Crystal  Symmetry  System  Method  Result
hexagonal delafossite ScCuO2  -  Ca-on-Sc substitution (CaSc), 1 out of 8  DFT (PBEsol)  total spin moment per cell 1 μ_B; max. atomic spin moment ms 0.107 μ_B
AuCu7Sn8  #10  As-on-Sn substitution (AsSn) (site 3 of 3), 1 out of 16  DFT (PBEsol)  DOS near EF (about ±0.4 eV) 0.337 states/eV per atom
Ni2CuAl2  #160  (11-20) surface plane, thickness t = 8.0 Å  DFT (PBEsol)  surface energy σ 1.77 J m-2
LiTcF6  Fm-3m  neutral Tc vacancy, 32-atom cell, from the pure elements  r2SCAN+rVV10  formation energy 17.66 eV